DFT results

compound	system	functional	remark	result
a bilayer of MoSiGeN4 (N-Si-N-Mo-N-Ge-N from the bottom) on MoSi2N4 sliding from AbBcBbA BcCaCcB to AbBcBbA CaAbAaC stacking	sites lettered from the bottom, anions in capitals, strained to a common lattice	HSE06-D3(BJ) on r2SCAN+rVV10 geometries	not checked against measurements	change in the electrostatic potential step (vacuum above minus below) -278.0 mV; switchable 2D polarization (half the magnitude of the change in the vertical dipole per area) 1.231 pC/m
antiparallel bilayer of Sb2Te3 sliding from AbCaB CbAcB to AbCaB AcBaC stacking	sites lettered from the bottom, anions in capitals	r2SCAN+rVV10	not checked against measurements	change in the electrostatic potential step (vacuum above minus below) -89.5 mV; switchable 2D polarization (half the magnitude of the change in the vertical dipole per area) 0.396 pC/m; interlayer binding energy 19.98 meV/Å²; sliding barrier 28.29 meV per unit cell; sliding barrier per area 1.798 meV/Å²; peak interlayer shear stress 369 MPa
parallel bilayer of CdI2-type ZnCl2 on HfS2 sliding from AbC AbC to AbC BcA stacking	sites lettered from the bottom, anions in capitals, strained to a common lattice	HSE06-D3(BJ) on r2SCAN+rVV10 geometries	not checked against measurements	change in the electrostatic potential step (vacuum above minus below) -23.0 mV; switchable 2D polarization (half the magnitude of the change in the vertical dipole per area) 0.102 pC/m
two parallel WSi2N4 layers sliding from AbBcBbA BcCaCcB to AbBcBbA CaAbAaC registry	under a vertical pressure of 1 GPa, sites lettered from the bottom, anions in capitals	HSE06-D3(BJ) on r2SCAN+rVV10 geometries	not checked against measurements	change in the electrostatic potential step (vacuum above minus below) -318.6 mV; switchable 2D polarization (half the magnitude of the change in the vertical dipole per area) 1.410 pC/m
a bilayer of α-In2Se3-type Al2Te3 (fourfold side down) sliding from AbBcA BaAcB to AbBcA CbBaC stacking	sites lettered from the bottom, anions in capitals	rev-vdW-DF2	not checked against measurements; rough, as the gap is nearly or fully closed	change in the electrostatic potential step (vacuum above minus below) 23.5 mV; switchable 2D polarization (half the magnitude of the change in the vertical dipole per area) 0.104 pC/m